Calculated properties

- trigonal MoP (P3m1), Al atom occupying a Mo lattice site (Al(Mo)), substitution level 1/18: r2SCAN lattice constant a 3.248 Å, lattice constant c 3.175 Å, mean distance from the doped site to its 6 nearest neighbours 2.500 Å, change in volume per atom 0.587 %